Computed values

Q: What does B3LYP-D4/C-PCM with 12 explicit outer waters give for [NbO(C₆H₅O₂)(OH)₂(H₂O)] in aqueous solution (octahedral, singlet, ligand bound by 1 phenolic O and 1 phenolic OH, protonated at coordinated phenolic O; ligand, in any protonation state: catecholate)?
A: The hydrogen-bond number NHB (donor: outer waters, acceptor: solute) is 5.

Task: estimate the B3LYP-D4/C-PCM with 12 explicit outer waters result for [WO(C₂H₂O₃)(OH)₂(H₂O)] in aqueous solution (octahedral, singlet, ligand bound by 1 alcohol O and 1 carboxyl O; ligand, in any protonation state: glycolate).
Answer: hydrogen-bond number NHB (donor: outer waters, acceptor: solute) 6

Task: estimate the B3LYP-D4/C-PCM with 12 explicit outer waters result for aqueous [MoO2(C6H5O2)(OH)(H2O)] (octahedral, singlet, ligand bound by 1 phenolic O and 1 phenolic OH, protonated at coordinated phenolic O; ligand, in any protonation state: catecholate).
Answer: hydrogen-bond number NHB (donor: outer waters, acceptor: solute) 3